First-principles data

According to r2SCAN, C20H16Br4FeS8Se8 (P-1) (-2.4% biaxial strain in the (010) plane) has a magnetic moment per atom of 0.08 μ_B/atom.
According to PBEsol, orthorhombic Co2 Rh3 V3 (Immm) (P = 8 GPa) has a magnetic moment per atom of 0.07 μ_B/atom.